DFT results

With DFT-HSE06, we obtain for Li2CaO2 [P-3m1] a computed least direct gap of 6.65 eV, a density of 2.74 g/cm³ and an energy above competing phases of 27 meV/atom.

With DFT-HSE06, we obtain for Gd4Te7 [P2] a computed least direct gap of 0.80 eV.

With DFT-HSE06, we obtain for johnbaumite (Ca5As3O13H) [P63, no. 173] a computed least direct gap of 6.18 eV.

Calculations on SnPb4TeS4 [R3m, no. 160] with DFT-HSE06 yield a computed least direct gap of 0.71 eV and a computed band gap with spin-orbit coupling of 0.24 eV.

With r2SCANh, we obtain for BiIrO4 [P21/c] a computed least direct gap of 0.47 eV, a density of 10.17 g/cm³ and an energy above competing phases of 53 meV/atom.

Calculations on CuCsTe3 [C2/c, no. 15] with DFT-HSE06 yield a computed least direct gap of 1.20 eV, a computed band gap with spin-orbit coupling of 0.88 eV, a density of 5.05 g/cm³ and an energy above competing phases of 43 meV/atom.

With DFT-HSE06, we obtain for GeAs4Te8 [F-43m, no. 216] a computed least direct gap of 0.83 eV and a computed band gap with spin-orbit coupling of 0.24 eV.

With DFT-HSE06, we obtain for TaRhO4 [I41md, no. 109] a computed least direct gap of 2.76 eV and a computed band gap with spin-orbit coupling of 2.73 eV.